DFT results

- Si on W's site in amorphous W36Si14N50, mean over sites: r2SCAN (remark: not checked against measurements; a learned potential made the glass; some hops don't start from their lowest state; some hops end in hardly any well; the glass settled further at some sites; some hops differ from the host atom's; sites were chosen for an easy hop of the host's atom) activation energy of the vacancy hop relative to W's own (barrier difference less binding) -1.03 eV